Computed values

crystal; symmetry; system; functional; remark; result
Mo4MgGeC2; P-6m2; -; LDA; -; mean atomic volume 13.4 Å3/atom
PdZn₂; Fm3̄m; cell parameters taken from PdAl₂; HSE; without LO-TO splitting; ω_max(Γ) 183 1/cm
Ga₂AlBAs₄; P4̄2m; -; LDA; without LO-TO splitting; ω_max(Γ) 540 1/cm
CSi₅; P3m1; -; TASK; -; calculated VBM–CBM gap 0.00 eV
GaAl₂N₃; Cmc2₁; -; r²SCAN; without LO-TO splitting; ω_max(Γ) 735 1/cm
CrB-type YGe; -; -2.4% uniaxial deformation along [100]; HSE; doubtful; E_strained − E_unstrained 5.138 meV per atom
ordered BaSe₀.₂₅Te₀.₇₅; Pmmm; (001)-plane biaxial strain: -0.8%; HSE; -; calculated VBM–CBM gap 2.32 eV
HfGeS2; R-3m; -; SOGGA; -; "N(E) within ~0.2 eV of EF 0.409 states/eV per atom; Fermi-surface average of vF 6.904 10⁵ m/s"
CaPdPtGe₂; I4̄m2; -; BLYP; -; N(E) within ~0.2 eV of EF 0.534 states/eV per atom
Zr₂B; R3m; -; optB88-vdW; -; N(E) within ~0.2 eV of EF 0.826 states/eV per atom
Sr2ScAlO6; Fm-3m; -; TM; -; mean atomic volume 12.3 Å3/atom
LiGaSn₂O₆; R3; -; HSE; -; calculated smallest direct gap 3.978 eV